Computed values

According to r2SCAN ΔSCF, S on Ge's site next to interstitial F in diamond-cubic Ge in Fd-3m (at the measured lattice, charge +1, atom: S with 4 Ge at 2.45 to 3.00 Å, part of the defect) (remark: such values missed their lab check, which had only other elements; one k-point can split like atoms by about 0.3 eV) has an initial-state part of the S 2p shift (relative to S on Ge's site at charge 0) of 0.67 eV.